Computed values

A surface Al atom (bonded to 4 O; 2.4 Å below the adsorbate-free surface's top heavy atom) beside reacted TiCl4 (split into Cl3Ti (on Al and O) and Cl (on Al)) on bare a-Al2O3 (surface coverage 0.90 nm⁻²) was studied in HSE06 ΔSCF on r2SCAN+rVV10 geometries (remark: its lab check passed, but had no case like this; one small patch, and a learned potential made the glass; its calibration, in a metal, may not carry over; other products may be lower), where its aluminum 2p3/2 ionisation energy referred to the adsorbate-free surface's vacuum level after calibration against a single measured line equals 80.39 eV.